Calculated properties

crystal  space group  system  theory  remark  result
α-aluminum oxide  R3̄c, #167  Hg substituting for Al, charge +2, spin 1/2, about C1 symmetry, nucleus: O with 3 Al at 1.84 to 1.96 Å and 1 Hg at 2.10 Å, 4.22 Å from the atom with the most spin  HSE06  -  p-orbital spin population in the atom's PAW sphere 0.225 electrons
amorphous Ga2O3  -  Ga atom (bonded to 4 O; 3.56 Å from the defect) at interstitial H (charge +1; as a hydroxyl; nearest metals Ga at 2.3 Å, Ga at 2.4 Å, Ga at 2.7 Å, Ga at 2.7 Å and Ga at 3.0 Å)  r2SCAN  such values missed their lab check; a learned potential made the glass  ⁷¹Ga quadrupolar coupling constant C_Q 21.6 MHz; electric field gradient asymmetry parameter 0.40
Sn diffusion along the Σ3 (111)[1-10] symmetric tilt grain boundary in bcc Mo  -  -  RPBE  the same calculation in r2SCAN missed its lab check  segregation energy, E_seg, with respect to the most stable bulk site in Mo (negative for attraction) -1.04 eV
gaseous RuOCl2  -  name: dichlorooxoruthenium  binary-encounter-Bethe (BEB) theory on Hartree-Fock orbitals with an ωB97M-V threshold  not checked against measurements; a ground state's spin is unsure  k_ion (Maxwellian electrons, k_BT = 2 eV) 1.8e-16 m³/s
ruthenium aluminide  Pm3̄m, #221  In substituting for Ru, element-rich limits at μ_i = μ_i(pure element) or where a vacancy formation energy reaches zero, other compounds neglected  r2SCAN  not checked against measurements  defect formation energy of dissolved In, Ru-rich chemical potentials, bulk In reference 0.94 eV; defect formation energy of dissolved In, Al-rich chemical potentials, bulk In reference -0.49 eV
a-InGaZnO (In:Ga:Zn = 2:1:1)  -  O atom (bonded to 4 In; 2.50 Å from the defect) at an O vacancy with one H 2.6 Å away (charge -1; as H on metal; the missing O was bonded to 3 In; the metals nearest to the vacant site are In at 1.7 Å, In at 1.8 Å, In at 2.3 Å, In at 3.1 Å and Ga at 3.4 Å)  HSE06 on r2SCAN geometries  such values missed their lab check; a learned potential made the glass; it may ionize in a larger cell; metals trap two of the electrons, and in HSE06 such forms are almost never as stable as charge +1  ¹⁷O quadrupole coupling C_Q (eQV_zz/h) 3.20 MHz
amorphous oxide of In and Zn in the atomic ratio 5:1  -  H on metal at interstitial H (charge -1)  r2SCAN  such values missed their lab check, which had only other elements; a learned potential made the glass; some sites aren't minima in HSE06; some sites include a lasting rearrangement of the glass; most sites probably have a lower form  ²H nuclear quadrupole coupling constant C_Q (mean absolute value, 30 sites) 0.052 MHz; smallest absolute ²H quadrupole coupling constant C_Q among 30 sites 0.027 MHz; magnitude of the ²H NQCC C_Q, highest of 30 sites 0.099 MHz; spread (1 s.d.) in the absolute value of the nuclear quadrupole coupling constant C_Q of ²H among 30 sites 0.017 MHz; size of the quadrupole coupling C_Q of ²H, mean over the 17 sites where it's bonded to 2 In 0.055 MHz; size of the quadrupole coupling C_Q of ²H, mean over the 5 sites where it's bonded to 3 In 0.048 MHz
wurtzite AlN  P63mc  B on Al's site next to Sc on Al's site, charge +1, spin 1/2, about Cs symmetry, nucleus: Sc with 4 N at 2.03 to 2.12 Å, part of the defect, 3.01 Å from the atom with the most spin  PBEsol on HSE06 geometries  transition-metal guests' couplings missed their lab check  scandium-45 isotropic hyperfine constant 1.65 MHz; ⁴⁵Sc dipolar hyperfine coupling constant T (A_∥ = a_iso + 2T) 0.70 MHz
the gas-phase protolysis SnCl4 + CH3C(O)OH → Sn(CH3C(O)O)Cl3 + HCl  -  -  transition-state theory with Eckart tunneling on PW6B95-D3(BJ)//ωB97X-D3(BJ)  the same calculation in ωB97M-V missed its lab check on rates  log10 k at 100 °C (high-pressure limit, k in cm³ molecule⁻¹ s⁻¹) -20.7; log10 k at 200 °C (high-pressure limit, k in cm³ molecule⁻¹ s⁻¹) -19.3; log10 k at 300 °C (high-pressure limit, k in cm³ molecule⁻¹ s⁻¹) -18.4; log10 k at 400 °C (high-pressure limit, k in cm³ molecule⁻¹ s⁻¹) -17.8
4H-silicon carbide  -  complex formed by a Si-on-C antisite and Mg substituting for Si, most favourable atomic arrangement for each defect charge  r2SCAN  not checked against measurements  minimum eigenvalue of the elastic dipole tensor P(q = +3), electron chemical potential at the VBM (positive for a defect that expands the host) 7.3 eV; elastic dipole P_mid (intermediate eigenvalue, positive for outward expansion of the crystal), charge +3, E_F = VBM 11.1 eV; elastic dipole tensor, max. principal value (q = +3, E_F at VBM, > 0 for expansion) 28.8 eV
amorphous In-Ga-Zn oxide (In:Ga:Zn = 1:3:2)  -  In atom (neighbours O at 2.07, 2.13, 2.16, 2.17 and 2.22 Å; nearest metal Ga at 2.97 Å; 5.39 Å from the defect) at an O vacancy with one H 3.9 Å away (charge 0; as H on metal; the missing O was bonded to 2 Ga and 1 Zn; the metals nearest to the vacant site are Zn at 1.4 Å, Ga at 1.9 Å, Ga at 2.3 Å, Zn at 3.1 Å and Zn at 3.7 Å)  HSE06 on r2SCAN geometries  not checked against measurements; a learned potential made the glass; this method's Ga and In couplings were 30 to 70% too small in two measured radicals; the isotropic part lacks core polarization; this form is never the stable one in HSE06  isotropic ¹¹⁵In HFCC 35.7 MHz; ¹¹⁵In hyperfine coupling tensor principal component (smallest in magnitude) 33.4 MHz; principal hyperfine parameter A_ii of ¹¹⁵In (second largest in magnitude) 33.5 MHz; principal ¹¹⁵In hyperfine coupling constant of greatest magnitude 40.3 MHz
Pca2₁ HfO₂ with 12.5% Gd on cation sites, compensated by vacancies on 3.12% of O sites  -  ε = -2% (biaxial), (111) film, Hf₂₈Gd₄O₆₂ SQS supercell, uniform P reversal, spacer and polar layers trading places  r2SCAN+rVV10  includes an atom's hop to another site; 4f levels left out  volume per cation at the transition state 33.37 Å^3; theoretical bandgap energy (at the transition state) 4.29 eV